Calculated properties

Calculations on a Zn atom (bonded to 4 O; 3.07 Å from the defect) at an O vacancy (charge +2; the missing O was bonded to 1 In, 1 Ga and 1 Zn; nearest metals In at 1.8 Å, Zn at 2.1 Å, Ga at 2.5 Å, Zn at 2.8 Å and Zn at 3.1 Å) in low-density a-InGaZnO4 (ρ = 5.24 g/cm³) with LAK on r²SCAN geometries (remark: such values missed their lab check; a learned potential made the glass; includes a lasting rearrangement of the glass; the sign means little, as η is near 1) yield a quadrupole coupling C_Q of ⁶⁷Zn of 25.9 MHz.
With r2SCAN, we obtain for a Zn atom (bonded to 4 O; 3.44 Å from the defect) at interstitial H (charge +1; as a hydroxyl; nearest metals Zn at 2.5 Å, In at 2.6 Å, In at 2.9 Å, In at 3.1 Å and Ga at 3.2 Å) in amorphous oxide with a metal composition of In:Ga:Zn = 4:2:3 (remark: such values missed their lab check; a learned potential made the glass) a quadrupole coupling C_Q of ⁶⁷Zn of -14.7 MHz and a field-gradient asymmetry η of 0.84.
Calculations on a Zn atom (bonded to 4 O; 3.68 Å from the defect) at interstitial H (charge -1; as H on metal; nearest metals Zn at 1.7 Å, Zn at 1.7 Å, In at 2.8 Å, Ga at 3.0 Å and Zn at 3.4 Å) in amorphous oxide with a metal composition of In:Ga:Zn = 1:1:4 with LAK on r²SCAN geometries (remark: such values missed their lab check; a learned potential made the glass; usually not the lowest form at this charge) yield a quadrupole coupling C_Q of ⁶⁷Zn of -16.8 MHz.
Calculations on a Zn atom (bonded to 5 O at 1.98 to 2.30 Å) in gallium zinc oxide (amorphous, 1 Ga per 2 Zn) (sample 1, generated by quenching, no defect introduced) with r²SCAN with semicore states (remark: such values missed their lab check; a learned potential made the glass; the sign means little, as η is near 1) yield a quadrupole coupling C_Q of ⁶⁷Zn of -14.9 MHz.
With HSE06 on r²SCAN geometries, we obtain for a Zn atom (bonded to 4 O; 2.40 Å from the defect) at interstitial H (charge +1; as a hydroxyl; nearest metals Zn at 2.4 Å, Ga at 2.5 Å, In at 2.6 Å, In at 2.7 Å and In at 2.7 Å) in amorphous oxide with a metal composition of In:Ga:Zn = 2:1:1 (remark: such values missed their lab check; a learned potential made the glass) a quadrupole coupling C_Q of ⁶⁷Zn of -20.6 MHz.
With r2SCAN, we obtain for a Zn atom (bonded to 4 O; 3.81 Å from the defect) at an O vacancy (charge +2; the missing O was bonded to 1 In, 1 Ga and 2 Zn; nearest metals Zn at 2.0 Å, Ga at 2.1 Å, In at 2.3 Å, Zn at 2.8 Å and Zn at 3.0 Å) in amorphous In-Ga-Zn oxide (In:Ga:Zn = 5:1:6) (remark: such values missed their lab check; a learned potential made the glass; the sign means little, as η is near 1) a quadrupole coupling C_Q of ⁶⁷Zn of -21.5 MHz and a field-gradient asymmetry η of 0.95.
Calculations on a Zn atom (bonded to 5 O at 2.03 to 2.26 Å) in amorphous Ga-Zn oxide (Ga:Zn = 2:1) (defect-free, quenched sample 2) with r²SCAN with semicore states (remark: such values missed their lab check; a learned potential made the glass) yield a quadrupole coupling C_Q of ⁶⁷Zn of 15.3 MHz.
With r2SCAN, we obtain for a Zn atom (bonded to 4 O at 1.87 to 2.09 Å) in amorphous oxide with a metal composition of In:Ga:Zn = 2:1:2 (sample 4, generated by quenching, no defect introduced) (remark: such values missed their lab check; a learned potential made the glass) a quadrupole coupling C_Q of ⁶⁷Zn of 29.1 MHz and a field-gradient asymmetry η of 0.76.
With HSE06 on r²SCAN geometries, we obtain for a Zn atom (bonded to 4 O; to 5 O without the defect; 3.04 Å from the defect) at interstitial H (charge +1; as a hydroxyl; nearest metals Zn at 2.4 Å, Zn at 2.5 Å, In at 2.6 Å, Zn at 2.7 Å and Zn at 3.0 Å) in amorphous In-Ga-Zn oxide (In:Ga:Zn = 1:3:2) (remark: such values missed their lab check; a learned potential made the glass) a quadrupole coupling C_Q of ⁶⁷Zn of -30.0 MHz.
With r2SCAN, we obtain for a Zn atom (bonded to 4 O at 1.91 to 2.15 Å) in amorphous oxide with a metal composition of In:Ga:Zn = 3:1:2 (sample 6, generated by quenching, no defect introduced) (remark: such values missed their lab check; a learned potential made the glass) a quadrupole coupling C_Q of ⁶⁷Zn of -24.2 MHz and a field-gradient asymmetry η of 0.36.
With HSE06 on r²SCAN geometries, we obtain for a Zn atom (bonded to 4 O; 3.52 Å from the defect) at an O vacancy holding one H (charge -1; as H on metal; the missing O was bonded to 1 In and 2 Ga; nearest metals Ga at 2.0 Å, In at 2.1 Å, Ga at 2.2 Å, Ga at 2.6 Å and Ga at 3.4 Å) in amorphous oxide with a metal composition of In:Ga:Zn = 2:3:1 (remark: such values missed their lab check; a learned potential made the glass; it may ionize in a larger cell; metals trap two of the electrons, and in HSE06 such forms are almost never as stable as charge +1) a quadrupole coupling C_Q of ⁶⁷Zn of -34.7 MHz.
With HSE06 on r²SCAN geometries, we obtain for a Zn atom (bonded to 3 O and 1 H; to 4 O without the defect; 1.72 Å from the defect) at interstitial H (charge -1; as H on metal; nearest metals Zn at 1.7 Å, Zn at 1.7 Å, Zn at 2.7 Å, In at 2.9 Å and Zn at 3.0 Å) in amorphous oxide with a metal composition of In:Ga:Zn = 1:1:2 (remark: such values missed their lab check; a learned potential made the glass; usually not the lowest form at this charge; the sign means little, as η is near 1) a quadrupole coupling C_Q of ⁶⁷Zn of -16.5 MHz.
With LAK on r²SCAN geometries, we obtain for a Zn atom (bonded to 5 O; 3.06 Å from the defect) at an O vacancy holding one H (charge +1; as H on metal; the missing O was bonded to 2 Ga and 2 Zn; nearest metals Ga at 1.8 Å, Ga at 2.3 Å, Zn at 2.3 Å, Zn at 2.5 Å and Zn at 3.2 Å) in amorphous oxide with a metal composition of In:Ga:Zn = 1:3:6 (remark: such values missed their lab check; a learned potential made the glass) a quadrupole coupling C_Q of ⁶⁷Zn of 22.3 MHz.
With r2SCAN, we obtain for a Zn atom (bonded to 4 O; 2.66 Å from the defect) at interstitial H (charge +1; as a hydroxyl; nearest metals Zn at 2.4 Å, Zn at 2.5 Å, Zn at 2.5 Å, Zn at 2.6 Å and Zn at 2.7 Å) in amorphous In-Zn oxide (In:Zn = 1:5) (remark: such values missed their lab check; a learned potential made the glass; includes a lasting rearrangement of the glass) a quadrupole coupling C_Q of ⁶⁷Zn of 28.0 MHz and a field-gradient asymmetry η of 0.35.
Calculations on a Zn atom (bonded to 4 O; 2.55 Å from the defect) at an O vacancy holding two H (charge +2; as one H on metal and a hydroxyl; the missing O was bonded to 3 In and 1 Ga; nearest metals Ga at 1.8 Å, In at 2.3 Å, In at 2.3 Å, In at 2.3 Å and In at 3.5 Å) in amorphous oxide with a metal composition of In:Ga:Zn = 5:1:3 with LAK on r²SCAN geometries (remark: such values missed their lab check; a learned potential made the glass) yield a quadrupole coupling C_Q of ⁶⁷Zn of 37.5 MHz.
Calculations on a Zn atom (bonded to 4 O; 2.69 Å from the defect) at interstitial H (charge -1; as a hydroxyl; nearest metals Zn at 2.5 Å, Zn at 2.6 Å, Zn at 2.7 Å, Zn at 3.0 Å and Zn at 3.0 Å) in gallium zinc oxide (amorphous, 1 Ga per 5 Zn) with r2SCAN (remark: such values missed their lab check; a learned potential made the glass; it may ionize in a larger cell; metals trap two of the electrons, and in HSE06 such forms are almost never as stable as charge +1) yield a quadrupole coupling C_Q of ⁶⁷Zn of 13.8 MHz and a field-gradient asymmetry η of 0.51.
With LAK on r²SCAN geometries, we obtain for a Zn atom (bonded to 4 O; 2.75 Å from the defect) at interstitial H (charge +1; as a hydroxyl; nearest metals Zn at 2.3 Å, In at 2.7 Å, Zn at 2.7 Å, Zn at 2.8 Å and In at 2.8 Å) in amorphous In-Zn oxide (In:Zn = 1:3) (remark: such values missed their lab check; a learned potential made the glass) a quadrupole coupling C_Q of ⁶⁷Zn of 19.0 MHz.
With LAK on r²SCAN geometries, we obtain for a Zn atom (bonded to 4 O; 3.92 Å from the defect) at an O vacancy (charge 0; the missing O was bonded to 2 In and 2 Zn; nearest metals In at 1.5 Å, Zn at 1.9 Å, In at 2.6 Å, Zn at 3.0 Å and Zn at 3.0 Å) in indium zinc oxide (amorphous, 1 In per 2 Zn) (remark: such values missed their lab check; a learned potential made the glass) a quadrupole coupling C_Q of ⁶⁷Zn of 33.6 MHz.
With LAK on r²SCAN geometries, we obtain for a Zn atom (bonded to 5 O; 3.08 Å from the defect) at an O vacancy (charge +2; the missing O was bonded to 1 In and 2 Zn; nearest metals Zn at 2.2 Å, Zn at 2.3 Å, In at 2.4 Å, Zn at 3.1 Å and In at 3.1 Å) in amorphous In-Ga-Zn oxide (In:Ga:Zn = 2:1:3) (remark: such values missed their lab check; a learned potential made the glass; the sign means little, as η is near 1) a quadrupole coupling C_Q of ⁶⁷Zn of -20.2 MHz.
With HSE06 on r²SCAN geometries, we obtain for a Zn atom (bonded to 4 O; 3.99 Å from the defect) at an O vacancy (charge +2; the missing O was bonded to 1 Ga and 2 Zn; nearest metals Ga at 1.8 Å, Zn at 2.1 Å, Zn at 2.2 Å, Ga at 3.2 Å and Zn at 3.5 Å) in amorphous Ga-Zn oxide (Ga:Zn = 1:1) (remark: such values missed their lab check; a learned potential made the glass) a quadrupole coupling C_Q of ⁶⁷Zn of 21.6 MHz.
With HSE06 on r²SCAN geometries, we obtain for a Zn atom (bonded to 4 O at 1.87 to 2.27 Å) in amorphous In-Ga-Zn oxide (In:Ga:Zn = 3:2:1) (defect-free, quenched sample 2) (remark: such values missed their lab check; a learned potential made the glass; the sign means little, as η is near 1) a quadrupole coupling C_Q of ⁶⁷Zn of -36.4 MHz.
With r2SCAN, we obtain for a Zn atom (bonded to 4 O; 2.73 Å from the defect) at an O vacancy holding one H (charge +1; as H on metal; the missing O was bonded to 3 Ga; nearest metals Ga at 1.8 Å, Ga at 2.3 Å, Ga at 2.8 Å, Ga at 3.0 Å and Ga at 3.1 Å) in amorphous oxide with a metal composition of In:Ga:Zn = 1:4:1 (remark: such values missed their lab check; a learned potential made the glass) a quadrupole coupling C_Q of ⁶⁷Zn of 17.2 MHz and a field-gradient asymmetry η of 0.73.